Simulation summary

Task: estimate the r2SCAN result for an In dangling bond (backed by two As and one O) near the interface of HfO2 on In-terminated InAs(001) (0.2 Å into the InAs from interface 1, the upper cation-terminated (001) face of InAs against HfO2) (remark: one site in one model; one charge is only metastable; the same calculation in HSE06 failed its lab check on Si and SiC).
Answer: transition level above valence band of InAs (+1/0) 0.73 eV, transition level above valence band of InAs (+1/-1) 0.75 eV and transition level above valence band of InAs (0/-1) 0.77 eV

Task: estimate the HISS result for In on As's site near the interface of Al2O3 on In-terminated InAs(001) (5.1 Å into the InAs from interface 1, the upper cation-terminated (001) face of InAs against Al2O3, at a site bonded to 4 In) (remark: one site in one model; one charge is only metastable; the same calculation in HSE06 missed its lab check).
Answer: transition level above valence band of InAs (-1/-2) 1.04 eV